First-principles data

Formula & Symmetry & Case & Method & E$_{surf}$ [J/m²] \\
\hline
alpha-MoB2 & P6/mmm & (10-11) surface & r²SCAN & 1.0 \\
scandium ruthenium boride (ScRuB$_2$) & Pnma & (210)-oriented surface & r²SCAN & 2.5 \\
erbium vanadium oxide (ErVO$_4$) & I4$_1$/a & (114)-oriented surface & r2SCAN+rVV10 & 1.3 \\
Ni-Cd-In compound NiCdIn$_4$ & I4/mcm & (110)-oriented surface, no spin & r²SCAN & 0.6 \\